Calculated properties

Formula & Symmetry & Case & Functional & Result & expt. \\
\hline
Mg$_6$WO$_8$ & Cmmm & - & r2SCAN & G-modulus 89 GPa; Young's modulus (Y) 227 GPa & - \\
orthorhombic SnSe & Pnma & temperature: 600, bands: hse06, carriers: electrons, doping: 19 & AMSET without the carriers' screening of phonons (r2SCAN's bands fitted to HSE06's, with spin-orbit coupling) & AMSET-calculated electron mobility μ$_e$ at 600 K 182 cm2/V·s; second-best-axis μ$_n$ at 600 K computed with AMSET 181 cm2/V·s; ratio of POP to total scattering rate for electrons in the pristine crystal at T = 600 K 97 %; polar optical phonon scattering rate of electrons in the pure crystal at 600 K 55.9 per ps; AMSET-calculated mobility at 600 K for an electron concentration of 10¹⁹ cm⁻³ 159 cm2/V·s; electrical conductivity at an electron concentration of 10¹⁹ cm⁻³ and 600 K (AMSET) 255 S/cm & - \\
Li2ZnGa & F-43m & - & r2SCAN & calculated band gap E$_g$ 0.00 eV & - \\
RbSbTeO6 & Imma & - & r2SCAN & ΔE$_f$ -1.52 eV/atom & - \\
Pb7Bi4Te13 & P-1 & - & r2SCAN+rVV10 & volume per atom 35.6 Å³/atom & - \\
VSbO$_4$ & P2$_1$/m & - & r2SCAN+rVV10 & bulk modulus B 29 GPa & - \\
Zn$_7$O$_6$S & R3 & - & an optimally tuned hybrid (PBE-based) & tuned fraction of short-range exact exchange 33.3 %; Wannier spread Ω of the orbital used for tuning 1.84 Å² & - \\
Hf2N & P42/mnm & - & Meep, on r2SCAN & wire grid polarizer contrast ratio at 365 nm 24.7 dB; optical transmission through the wire-grid polarizer (WGP) at 365 nm 66 % & - \\
Ca8Mg2NiPt & Imm2 & wavelength: 633, thickness: 10 & r2SCAN, from the optical spectrum & plasma frequency ω$_p$ of the free electrons 2.39 eV & - \\
Pd$_2$Be$_{17}$ & P$\bar{6}$m2 & - & r2SCAN & density 3.66 g/cm³; decomposition energy ΔE$_d$ (compound minus competing phases) 68 meV/atom; atomization energy per atom 3.96 eV/atom; density of states at the Fermi level 0.19 per eV per atom & - \\
(110) ZrW$_2$N$_4$ surface & Pbcn & - & r2SCAN & γ$_{surf}$ 2.59 J m-2 & - \\
Ba2Zn2BrF7 & P21/m & (100) surface & r2SCAN & γ$_{surf}$ 0.43 J m-2 & - \\
zinc-blende CdTe & F-43m & temperature: 300 & r2SCAN+rVV10 & κ$_L$ along the highest-κ direction at 300 K (r2SCAN, BTE) 5.60 W/m·K; Tr(κ$_L$)/3 of the isotopically pure material at 300 K (BTE, r2SCAN functional) 5.74 W/m·K; r2SCAN BTE 4ph share of heat-carrying phonon scattering at T = 300 K 35.0 %; phonon mean free path at 50% cumulative lattice thermal conductivity at 300 K (BTE, r2SCAN) 165.0 nm; r2SCAN phonon thermal conductivity in the a direction at 300 K from Boltzmann transport theory 5.60 W/m·K; b-axis lattice thermal conductivity at 300 K from the Boltzmann transport equation with r2SCAN 5.60 W/m·K & thermal conductivity 5.85 W/(m K) (sphalerite, 300 K) \\
Fe$_3$Al$_2$Si$_3$ & P$\bar{1}$ & - & r2SCAN & r2SCAN phonon thermal conductivity in the a direction at 300 K from Boltzmann transport theory 10.80 W/m·K; b-axis lattice thermal conductivity at 300 K from the Boltzmann transport equation with r2SCAN 11.87 W/m·K; κ$_L$ along c at 300 K (r2SCAN-BTE) 11.05 W/m·K; phonon mean free path at 50% cumulative lattice thermal conductivity at 300 K (BTE, r2SCAN) 50.4 nm; Tr(κ$_L$)/3 of the isotopically pure material at 300 K (BTE, r2SCAN functional) 11.47 W/m·K; r2SCAN BTE 4ph share of heat-carrying phonon scattering at T = 300 K 3.0 % & - \\
KNaNi2O4 & C2/m & - & HSE06 & ΔE$_f$ -1.26 eV/atom & - \\
LiNi$_2$H$_4$ & Cmcm & - & r2SCAN & G-modulus 48 GPa; Young's modulus (Y) 125 GPa & - \\
(210) Nb$_6$AlSn surface & Pm$\bar{3}$ & - & PBEsol & γ$_{surf}$ 2.18 J m-2 & - \\
Rb$_2$Mo$_3$O$_{10}$ & C2/c & - & r2SCAN & bulk modulus B 23 GPa & - \\
AuO & P42/mmc & (102) surface & r2SCAN & workfunction 5.97 eV & - \\
Hf$_3$Se$_4$ & P6$_3$/m & - & r2SCAN & G-modulus 39 GPa; Young's modulus (Y) 99 GPa & - \\
Ac$_8$Sn$_4$O$_3$ & P4mm & - & r2SCAN+rVV10 & calculated band gap E$_g$ 0.00 eV & - \\
Ge4SiTe5 & R3m & - & r2SCAN+rVV10 & volume per atom 26.6 Å³/atom & - \\
(110) Ba$_2$HfTaO$_6$ surface & Fm$\bar{3}$m & - & r2SCAN & γ$_{surf}$ 1.46 J m-2 & - \\
Ti$_4$Be$_5$Si$_3$ & P2/m & - & r2SCAN & volume per atom 11.7 Å³/atom & - \\